Task: estimate the PBEsol result for Ag (R-3m).
Answer: density of states within about 0.2 eV of the Fermi level 0.277 states/eV per atom and mean Fermi velocity 12.93 10⁵ m/s

Task: estimate the PBEsol result for the Fe2Co2PtNi(010) surface (Amm2) (7.3 Å thick layer).
Answer: density of states within about 0.2 eV of the Fermi level 1.063 states/eV per atom, spin polarisation near the Fermi level -64.76 % and largest spin moment on one atom 2.924 μB

Q: What does PBEsol give for the pyrite-type PdSb2(001) surface (6.5 Å thick layer) (remark: doubtful)?
A: The density of states within about 0.2 eV of the Fermi level is 0.285 states/eV per atom.

Task: estimate the r2SCAN result for the MnFe(110) surface (Pm-3m) (5.9 Å thick layer).
Answer: density of states within about 0.2 eV of the Fermi level 0.935 states/eV per atom, spin polarisation near the Fermi level -8.02 % and largest spin moment on one atom 3.243 μB

Q: What does PBEsol give for the (010) surface of TiMo (Cmme) (9.1 Å film)?
A: The density of states within about 0.2 eV of the Fermi level is 1.415 states/eV per atom.

Q: What does PBE give for the InTaO2S2(100) surface (Cmmm) (10.1 Å thick layer) (remark: doubtful)?
A: The density of states within about 0.2 eV of the Fermi level is 0.243 states/eV per atom.

Q: What does PBE give for HfNbCN (P4/mmm)?
A: The density of states within about 0.2 eV of the Fermi level is 0.369 states/eV per atom and the mean Fermi velocity is 7.653 10⁵ m/s.

Q: What does LDA give for the Mn3Ga(0001) surface (P63/mmc) (8.1 Å thick layer)?
A: The density of states within about 0.2 eV of the Fermi level is 1.246 states/eV per atom, the spin polarisation near the Fermi level is 10.08 % and the largest spin moment on one atom is 0.500 μB.

Q: What does PBEsol give for the MoWSi4(100) surface (Cmmm) (4.5 Å thick layer)?
A: The density of states within about 0.2 eV of the Fermi level is 0.732 states/eV per atom.

Task: estimate the PBEsol result for the (001) surface of NbW2Si6 (C2/m) (9.0 Å film).
Answer: density of states within about 0.2 eV of the Fermi level 0.525 states/eV per atom

Task: estimate the PBE result for the (110) surface of La2CuSi (P4/mmm) (7.7 Å film).
Answer: density of states within about 0.2 eV of the Fermi level 0.942 states/eV per atom

Q: What does LDA give for WPtNi (Imm2)?
A: The density of states within about 0.2 eV of the Fermi level is 0.581 states/eV per atom and the mean Fermi velocity is 4.586 10⁵ m/s.

Task: estimate the LDA result for the (111) surface of L12 Pt3Ni (Pm-3m) (9.0 Å film) (remark: not the ground state).
Answer: density of states within about 0.2 eV of the Fermi level 1.818 states/eV per atom, spin polarisation near the Fermi level -42.53 % and largest spin moment on one atom 0.766 μB

Q: What does PBE give for a film, in (010) orientation, of WZrSi2 (around 10 Å in thickness, indices relative to the ordered structure's axes, outermost Zr exchanged for V)?
A: The density of states within about 0.2 eV of the Fermi level is 0.939 states/eV per atom, the spin polarisation near the Fermi level is 12.36 % and the largest spin moment on one atom is 1.177 μB.

Q: What does PBE give for the TaNbCN(010) surface (Cm) (4.5 Å thick layer)?
A: The density of states within about 0.2 eV of the Fermi level is 0.684 states/eV per atom.

Q: What does LDA give for the Mg2PtSi(10-10) surface (P63/mmc) (3.7 Å thick layer)?
A: The density of states within about 0.2 eV of the Fermi level is 0.428 states/eV per atom.

Task: estimate the PBE result for CsCl-type NiMn.
Answer: density of states within about 0.2 eV of the Fermi level 0.746 states/eV per atom, mean Fermi velocity 3.607 10⁵ m/s, spin polarisation near the Fermi level -57.90 % and largest spin moment on one atom 3.474 μB

Q: What does WC give for the Fe(110) surface (Im-3m) (13.6 Å thick layer)?
A: The density of states within about 0.2 eV of the Fermi level is 1.032 states/eV per atom, the spin polarisation near the Fermi level is 26.54 % and the largest spin moment on one atom is 2.258 μB.

Task: estimate the LDA (VWN) result for NiAs-type VP (P63/mmc).
Answer: density of states within about 0.2 eV of the Fermi level 0.656 states/eV per atom and mean Fermi velocity 2.351 10⁵ m/s

Task: estimate the r²SCAN+rVV10 result for the (100) surface of Co2NiSi6 (I4/mmm) (7.5 Å film) (remark: doubtful: the cell's symmetry or starting geometry may have kept it from a lower structure).
Answer: density of states within about 0.2 eV of the Fermi level 0.508 states/eV per atom

Q: What does r2SCAN give for the δ-HfN(001) surface (6.7 Å thick layer)?
A: The density of states within about 0.2 eV of the Fermi level is 0.307 states/eV per atom.

Q: What does PBEsol give for the Bi2Se(10-10) surface (P-3m1) (3.6 Å thick layer) (remark: doubtful)?
A: The density of states within about 0.2 eV of the Fermi level is 0.242 states/eV per atom.

Q: What does PBEsol give for the Ti2PtNiSi2(010) surface (P21/m) (5.6 Å thick layer)?
A: The density of states within about 0.2 eV of the Fermi level is 1.001 states/eV per atom.

Q: What does RPBE give for CrFeTe2 (P-3m1)?
A: The density of states within about 0.2 eV of the Fermi level is 0.447 states/eV per atom, the mean Fermi velocity is 3.995 10⁵ m/s, the spin polarisation near the Fermi level is 77.31 % and the largest spin moment on one atom is 2.887 μB.

Q: What does revPBE+U give for the TiCrO4(010) surface (Cmmm) (13.0 Å thick layer)?
A: The density of states within about 0.2 eV of the Fermi level is 0.290 states/eV per atom, the spin polarisation near the Fermi level is 99.96 % and the largest spin moment on one atom is 2.663 μB.

Q: What does PBE give for the NiAl(10-11) surface (P6/mmm) (10.5 Å thick layer)?
A: The density of states within about 0.2 eV of the Fermi level is 0.528 states/eV per atom.

Q: What does PBE give for the InSn(10-10) surface (P63/mmc) (15.9 Å thick layer)?
A: The density of states within about 0.2 eV of the Fermi level is 0.574 states/eV per atom.

Task: estimate the PBE+D3(BJ) result for AgPAsI (Pmm2).
Answer: density of states within about 0.2 eV of the Fermi level 0.370 states/eV per atom and mean Fermi velocity 7.039 10⁵ m/s

Task: estimate the r2SCAN result for the TiTaGe2Si2(110) surface (F222) (6.3 Å thick layer).
Answer: density of states within about 0.2 eV of the Fermi level 0.468 states/eV per atom

Q: What does LDA give for the Ti2CO(11-20) surface (R-3m) (9.0 Å thick layer)?
A: The density of states within about 0.2 eV of the Fermi level is 0.339 states/eV per atom.

Q: What does r2SCAN give for the (100) surface of HfNb3N4 (Imm2) (7.5 Å film)?
A: The density of states within about 0.2 eV of the Fermi level is 0.511 states/eV per atom.

Task: estimate the PW91 result for the In(001) surface (I4/mmm) (6.9 Å thick layer) (remark: doubtful).
Answer: density of states within about 0.2 eV of the Fermi level 0.550 states/eV per atom